Simulation summary

| Formula | System | Method | Remark | d$_{TS}$(H–O) of the bond formed in the reaction [Å] | d$_{TS}$(Hf–N) of the bond formed in the reaction [Å] | d$_{TS}$(N–H) of the bond cleaved in the reaction [Å] | d$_{TS}$(Hf–O) of the bond cleaved in the reaction [Å] | Lower bound for the imaginary normal-mode frequency of the first-order saddle point [cm^-1] | ZPE(TS) − ZPE(separated reactants) [eV] |
|---|---|---|---|---|---|---|---|---|---|
| Si$_3$N$_4$ (amorphous, 4.3 F and 4.3 NH per nm² of surface) | reaction N-H* + Hf(OtBu)4 → N-Hf(OtBu)3* + tBuOH (Hf(OtBu)4 = tetrakis(tert-butoxo)hafnium), 1.16 nm² cell | r2SCAN+rVV10 | crowded by its periodic images; one patch of a glass that a learned potential made; the slab has a lower form | 1.21 | 2.39 | 1.31 | 2.14 | 955 | -0.01 |